Formula, Symmetry, Case, Method, Remark, Result
wurtzite GaN, P63mc, "Ca on Ga's site next to Si on Ga's site, net spin 1 μB at charge +1 and 0 μB at charge 0", DFT (r2SCAN), "one charge would lose its carrier to a band; such barriers missed their lab check, and real ones can be far lower", classical barrier for hole capture at charge state 0 (configuration-coordinate diagram) 0.13 eV
bixbyite In2O3, -, "Br-for-O substitution (Br_O), net spin 0 μB at charge +3 and 1 μB at charge +2", DD-r2SCAN, "from an extrapolated curve; such barriers missed their lab check, and real ones can be far lower", "classical activation energy for electron capture at charge +3, from the CC diagram 0.11 eV; Marcus barrier for electron capture in charge state +3 0.08 eV"